First-principles data

hybrid DFT (HSE06) predicts that a C dangling bond (backed by three Si) with added SH near the interface of SiO2 on the polar faces of 4H-SiC (0.9 Å deep in 4H-SiC, interface 2, C-face (0001̄) 4H-SiC/SiO₂) (remark: one site in one model; shallow levels aren't counted; a lower structure may be missing) has a stable charge with the Fermi level at the VBM of 4H-SiC of 1 e and a stable charge with the Fermi level at the CBM of 4H-SiC of 0.00 e.